Computed values

Crystal, System, Theory, Remark, Result
"Si(100)-(2×1), with one Cl on each dimer atom", "one impact of a neutral 15 eV Ar atom, incident along the normal, aimed at a point 0.1 Å from the highest Si atom, on a line that passes 0.75 Å from Cl 1.9 Å above the top and 0.10 Å from Si at the top, slab at 0 K, depths below the host's highest atom, negative above it", r²SCAN molecular dynamics, "one trajectory, not a mean", potential energy change at 1.3 fs -0.01 eV; potential energy change at 8.9 fs 0.07 eV; potential energy change at 16.6 fs 1.00 eV; potential energy change at 25.1 fs 5.33 eV; potential energy change at 29.3 fs 6.93 eV; potential energy change at 38.8 fs 3.63 eV
"bare α-quartz SiO2(0001), closed by siloxane bridges", "recoil ejection of O from the surface, kick 25° from the outward normal at a random open azimuth to the O atom, which has 2 O-Si bonds to the surface and is outermost, 1.44 nm² cell at 0 K, one trajectory after a recoil of 11.57 eV", r²SCAN molecular dynamics, -, potential energy change at 5.47 fs 2.01 eV; potential energy change at 11.01 fs 5.36 eV; potential energy change at 20.35 fs 8.02 eV; potential energy change at 33.13 fs 9.00 eV; potential energy change at 50.49 fs 9.03 eV; potential energy change at 66.17 fs 9.10 eV
clean Pt(111), "one impact of a neutral 6.8 eV Xe atom, target at 0 K, bombarded at 45° to the normal, line of incidence 1.59 and 1.69 Å from two Pt atoms in the top surface plane, depth zero at the highest host atom, negative on the vacuum side", r²SCAN molecular dynamics, "one trajectory, not a mean", potential energy change at 395.2 fs 0.96 eV
"initially bare TiN(100), then modified (N replaced by O: 2.8 per nm²)", "recoil ejection of O from the surface, individual trajectory of oxygen recoiling perpendicularly outward from 0.14 Å below the slab's highest atom, initial kinetic energy 9.485 eV, 5 O–Ti bonds to the surface, 0 K, 0.71 nm² cell", r²SCAN molecular dynamics, -, potential energy change at 5.09 fs 0.53 eV; potential energy change at 10.43 fs 1.72 eV; potential energy change at 15.27 fs 3.04 eV; potential energy change at 21.95 fs 4.79 eV; potential energy change at 30.11 fs 6.27 eV; potential energy change at 38.32 fs 7.19 eV
"HF-modified H:Si0.5Ge0.5(100)-(2×1) (0.8 added HF/nm², originally one H per dimer atom)", "recoil ejection of SiHF from the surface, single 7.019 eV recoil event, entire SiHF fragment knocked perpendicularly away from the surface, initially held by 2 Si–Si bonds with its Si atom 1.47 Å lower than the highest atom, lateral cell area 1.22 nm², 0 K", r²SCAN molecular dynamics, -, potential energy change at 151.3 fs 5.04 eV
bare Al(100), "recoil ejection of Al from the surface, kick 25° from the outward normal at a random open azimuth to the Al atom, which has 8 Al-Al bonds to the surface and is outermost, 1.27 nm² cell at 0 K, one trajectory after a recoil of 5.666 eV", r²SCAN molecular dynamics, -, potential energy change at 77.48 fs 3.10 eV; potential energy change at 95.29 fs 3.51 eV; potential energy change at 117.26 fs 3.80 eV; potential energy change at 145.65 fs 3.98 eV
(0001) plane of graphite, "one impact of a neutral 14 eV Ar atom, target at 0 K, bombarded at 60° to the normal, line of incidence 1.42 and 1.17 Å from two C atoms in the top surface plane, depth zero at the highest host atom, negative on the vacuum side", r²SCAN molecular dynamics, "one trajectory, not a mean", potential energy change at 45.6 fs 3.01 eV; potential energy change at 51.2 fs 2.78 eV; potential energy change at 70.3 fs 2.86 eV; potential energy change at 89.4 fs 2.25 eV; potential energy change at 117.9 fs 2.25 eV; potential energy change at 137 fs 2.50 eV
clean W(100), "one impact of a neutral 15 eV He atom, θ = 0° from the surface normal, impact parameter b = 1.19 Å (W, top layer) and 1.11 Å (W, depth 1.5 Å), T_slab = 0 K, depth = 0 at the topmost host atom, negative above", r²SCAN molecular dynamics, "one trajectory, not a mean", potential energy change at 16.6 fs 8.40 eV; potential energy change at 20.6 fs 5.55 eV; potential energy change at 23.9 fs 10.03 eV; potential energy change at 24.5 fs 8.92 eV; potential energy change at 33 fs 1.08 eV; potential energy change at 40.7 fs 0.48 eV